* Si/TiN(111) (single adatom, 1 ML NH adsorbed at next-layer N sites): r2SCAN+rVV10 (remark: an idealized termination) adatom–N bond length (shortest) at the most stable site 1.85 Å, adatom height at the lowest-energy site, relative to the outermost atom of the clean surface 0.11 Å, Bader charge q in the most favorable site 1.72 e, Hirshfeld spin moment (absolute value) of the adsorbed atom at its global-minimum adsorption site 0.00 μB
* gas-phase ion-pair formation e⁻ + SiH2=NH → SiH2⁺ + NH⁻ + e⁻, parent molecule: silanimine: CCSD(T)//ωB97X-D3(BJ) (remark: not checked against measurements) 0 K thermochemical limit for the reaction 13.43 eV
* amorphous Al2O3 surface with an OH density of 7.2 nm⁻², reaction Mo(CO)6 → Mo(CO)5* + CO at a full inhibitor layer of methanesulfonic acid (bound by MeSO3H + OH* → CH3SO3* + H2O; 3.6 per nm²), less one molecule per cell,, cell footprint 1.11 nm², gas pressure set to 10 Pa: transition-state theory on r2SCAN+rVV10 (remark: not checked against measurements; from a constrained structure, not a true saddle; one patch of a glass that a learned potential made; the slab has a lower form; with estimated vibrations) log10(ν / s⁻¹) of the reaction out of the adsorbed state at 250 °C 12.9, log10(k/s⁻¹) from the adsorbed state at 250 °C -4.9
* pre-reaction complex of the gas-phase insertion MoOF4 + SiF2 → MoO(SiF3)F3, S = 0: ωB97M-V//ωB97X-D3(BJ) (remark: not checked against measurements) relative enthalpy at 298 K (vs. separated reactants) -36.1 kJ mol⁻¹
* HfO2 (P21/c), baddeleyite, a < b < c, β = 100°, uniaxial strain perpendicular to (100), transverse lattice vectors fixed: DFT-r2SCAN (remark: not checked against measurements; approximate; only a few wavevectors were tested) ideal strength (true stress, limited by elastic instability) 32.2 GPa, relative elongation ΔL/L_0 at the first loss of stability 10.3 %
* InGaZnO4 (amorphous, low density, 4.75 g/cm³), O atom (bonded to 4 Zn; 3.64 Å from the defect) at an O vacancy (charge 0; the missing O was bonded to 1 In and 2 Ga; nearest metals Ga at 1.5 Å, In at 1.9 Å, Ga at 2.7 Å, Zn at 3.2 Å and Zn at 3.3 Å): LAK on r2SCAN geometries (remark: such values missed their lab check; a learned potential made the glass) nuclear quadrupole coupling constant C_Q of ¹⁷O 2.90 MHz
* (Ba, Mo)-codoped t-HfO2 (P42/nmc) with dopants on 6.25% and 6.25% of cation sites, respectively, 0 GPa, Hf28Ba2Mo2O64 quasirandom supercell, single configuration: DFT-r2SCAN (remark: not checked against measurements; the tetragonal cell is distorted, and is tetragonal only on average) calculated energy band gap (counting any defect levels) 2.44 eV
* gas-phase reaction AlCl2F → AlClF + Cl: CCSD(T)//PBE0-D3(BJ) (remark: not checked against measurements) ΔH_298K of reaction 481.4 kJ mol⁻¹
* NiAl (Pm-3m), solute Mg atoms, chemical-potential range limited by precipitation of the pure elements or by vacancies forming spontaneously, without other compounds as competing phases: RPBE on r2SCAN geometries (remark: the same calculation in r2SCAN missed its lab check; this route is in doubt) Q (V_Ni mechanism, equilibrium, Ni-rich, from the most stable site) 5.76 eV, activation energy for Al-vacancy-mediated diffusion at equilibrium under Ni-rich conditions, referenced to the most stable site 2.50 eV, activation energy for Ni-vacancy-mediated diffusion at equilibrium under Al-rich conditions, referenced to the most stable site 2.63 eV, Q (V_Al mechanism, equilibrium, Al-rich, from the most stable site) 3.54 eV
* CH2CHCHCCH2* → CH2CCHCCH2* + H* step on the Si-terminated PtSi(011) slab (axes b < a < c): r2SCAN+rVV10//rev-vdW-DF2 (remark: not checked against measurements) ΔE of reaction with adsorbates at infinite separation 0.55 eV
* LiPdIn2 (Fm-3m): r2SCAN + Boltzmann transport (remark: this method missed its lab check) λ_mfp at 295 K, from ρλ/ρ_e-ph 12.7 nm, electronic mean free path at 295 K, weighted by contribution to the current 13.8 nm
* I-loss channel forming MoO2⁻ in DEA to gaseous MoO2I: B2GP-PLYP-D3(BJ)//ωB97X-D3(BJ) (remark: not checked against measurements) 0 K thermochemical limit for the reaction 1.52 eV